DFT results

## double-layer PdTeSe
r²SCAN+rVV10 results
remark: this method failed a lab check: work of separation
reversible work of separation per unit interface area: 0.598 J m⁻²